{"compound": "cubic Sr3Pd20P6", "space_group": "Fm-3m", "method": "r2SCAN", "reflectance (450 nm) [%]": 42, "reflectance (550 nm) [%]": 49, "reflectance (633 nm) [%]": 53, "reflectance (650 nm) [%]": 53}
{"compound": "orthorhombic Lu3BC3", "space_group": "Cmcm", "method": "r2SCAN", "absorption of a small sphere in water (400 to 700 nm) [μm²/μm³]": 13, "absorption of a small sphere in water (700 to 1350 nm) [μm²/μm³]": 5.2}
{"compound": "Ca2PdAl3", "space_group": "R-3m", "method": "r2SCAN", "bulk modulus [GPa]": 73}
{"compound": "orthorhombic BaHgGeS4", "space_group": "Ama2", "method": "r²SCAN+rVV10 shifted to the HSE06 gap", "refractive index at 589 nm (along a)": 2.34, "refractive index at 589 nm (along b)": 2.40, "refractive index at 589 nm (along c)": 2.55}